CuFeI4 [No. 5], neutral missing Cu atom, 36-atom cell, from the pure elements by DFT (PBEsol) → energy of formation 0.69 eV
VRu2Si [No. 123] by DFT (PBEsol) → highest spin moment of any atom 0.481 μB
Nb3MoRu2, (010) film, about 13 Å thick ({110} on the underlying cubic axes) by HSE06 hybrid DFT → work function 4.53 eV
Mg2GaGe [No. 11], (010) surface, 6.0 Å film by HSE06 hybrid DFT → computed bandgap 0.00 eV
IrPTe [No. 31], (100) surface, 9.6 Å film by r2SCAN meta-GGA → mean nearest-neighbour distance 2.372 Å, slab thickness d between the centres of the outermost atoms 8.273 Å, shortest interatomic contact 2.245 Å
ordered FrCl0.25Br0.75 [No. 221], neutral missing Br atom, 32-atom cell by r2SCAN+D3(BJ)-ATM → net spin magnetization integrated over the cell 1 μB, highest spin moment of any atom 0.024 μB
ordered CdSe0.5Te0.5 [No. 156], Zn-on-Cd substitution (next to 1 Se and 3 Te), 1 in 16 by DFT (PBEsol) → substitution energy -0.12 eV
NiAu2Zn [No. 99], (110) surface, 8.1 Å film by DFT (PBEsol) → surface formation energy 1.39 J/m²
Zr2AuB2 [No. 65] by DFT (PBEsol) (remark: without LO-TO splitting) → highest Γ-point phonon frequency 918 1/cm
AgIn3P2Te2 [No. 115] by r2SCAN meta-GGA → formation energy from the elements -0.35 eV/atom
Cs2BaCd2O4 [No. 12] by r2SCAN meta-GGA (remark: doubtful) → hole effective mass m_h* harmonically averaged over directions 2.038 m_0
stannite-type Cu2ZnSnS4, Hf-on-Sn substitution, 20% Hf by HSE06 hybrid DFT → computed widest band gap in the vicinity of the Fermi level 1.513 eV, computed E_gap (HOMO-LUMO) 1.513 eV
γ-MnO2 [No. 12], (001) surface, 19.6 Å film by r2SCAN+rVV10 (remark: not the ground state) → magnetic moment 1.00 Bohr magnetons per atom
Hf2WIrO8 [No. 65] by PBEsol+SOC (remark: doubtful) → highest spin moment of any atom 0.138 μB, maximum magnitude of the site-projected orbital moment 0.033 μB
AuZn4Ga [No. 123], (110) surface, 4.8 Å film by DFT (PBEsol) → work function 4.53 eV
Sc4Mn4PbSi3 [No. 107] by r2SCAN meta-GGA → formation energy from the elements -0.52 eV/atom